α-cristobalite SiO2(101) with 4.9 single silanols per nm², C atom (in a molecule with no bond to the surface; bonded to 3 H and C; one of 2 alike) of intact adsorbed 3-hexyne, coverage 0.61 per nm² by r2SCAN on r2SCAN+rVV10 geometries => Bader atomic charge q(C) in the electronic ground state 0.01 e, Bader atomic charge q(C) in the core-hole final state, hole charge counted -1.09 e, ΔN_Bader of the adsorbate (core-hole state minus ground state, overestimates charge transfer) 0.04, range of initial-state C 1s core-level shifts among like atoms (max − min) 0.21 eV
amorphous InGaZnO4 of low density (5.53 g/cm³), O atom (neighbours Ga at 1.85 Å (which has 4 O), Zn at 1.93 Å (4 O), In at 2.11 Å (5 O), Zn at 2.41 Å (5 O)), defect-free, quenched sample 2, 1 eV broadening, energy scale calibrated to ZnO's measured peak by r2SCAN with a full core hole (remark: not checked against measurements; a learned potential made the glass) => O K-edge XAS peak cross-section (1st of 3 peaks) 0.77 Mb, O K-edge XAS peak cross-section (peak 2 of 3) 0.92 Mb, σ_abs at the 3rd of 3 O K-edge peaks 0.89 Mb